Simulation summary

HSE06 gives OsSbSe (space group P21/c) a theoretical electronic band gap of 1.8 eV.

HSE06 predicts that SeTe (space group P212121, no. 19) has a theoretical electronic band gap of 1.3 eV. Experiment gives Se0.5Te0.5 (alloy, P3121) an optical gap of 0.75 eV (approximate, nominal composition, optical absorption).

HSE06 predicts that Na2Co(H2P2O7)2·4H2O (space group P21/m, no. 11) has a theoretical electronic band gap of 5.2 eV.

r2SCAN gives Mn3Se8Ta2 (space group Pbam, no. 55) a theoretical electronic band gap of 0.0 eV.

HSE06 predicts that Li2Se2Zn (space group P3m1, no. 156) has a theoretical electronic band gap of 2.5 eV.

HSE06 predicts that Bi2ClIS2 (space group Pmm2, no. 25) has a theoretical electronic band gap of 1.8 eV.

r2SCAN gives F6IrMg (space group P312, no. 149) a theoretical electronic band gap of 0.6 eV.

HSE06 predicts that Cd2Na3PaS6 (space group C2/m, no. 12) has a theoretical electronic band gap of 3.0 eV.

r2SCAN gives Mg3Pt2 (space group P-3m1) a theoretical electronic band gap of 0.0 eV.

HSE06 gives O16V9Zn3 (space group C2, no. 5) a theoretical electronic band gap of 1.5 eV.

HSE06 gives AuCsS2 (space group P4/mbm, no. 127) a theoretical electronic band gap of 2.0 eV.

HSE06 predicts that NaO6Ra3Ru (space group R-3c, no. 167) has a theoretical electronic band gap of 2.9 eV.

r2SCAN predicts that SrIrPt (space group Imma) has a theoretical electronic band gap of 0.0 eV.

HSE06 gives CaHMn3NaO15Si5 (space group P-1, no. 2) a theoretical electronic band gap of 4.6 eV.

r2SCAN gives CoNi12Sb3 (space group P4/mmm, no. 123) a theoretical electronic band gap of 0.0 eV.

r2SCAN predicts that CuHfNb (space group P4/nmm, no. 129) has a theoretical electronic band gap of 0.0 eV.

HSE06 predicts that BaO3V (space group P1, no. 1) has a theoretical electronic band gap of 1.6 eV.

HSE06 gives AsI3F6 (space group P-1) a theoretical electronic band gap of 2.3 eV.

HSE06 predicts that NaNpO8SW (space group C2, no. 5) has a theoretical electronic band gap of 3.1 eV.

HSE06 predicts that La2Na2PaSe6 (space group C2/m, no. 12) has a theoretical electronic band gap of 2.1 eV.

HSE06 predicts that C15H18N2O2S (space group P-1) has a theoretical electronic band gap of 4.0 eV.

r2SCAN+U predicts that Fe2Na4O12P3 (space group R-3c, no. 167) has a theoretical electronic band gap of 0.2 eV.

HSE06 predicts that KMnTiSe3 (space group P-1) has a theoretical electronic band gap of 1.6 eV.

HSE06 predicts that CuH3Sr (space group Cmc21, no. 36) has a theoretical electronic band gap of 2.0 eV.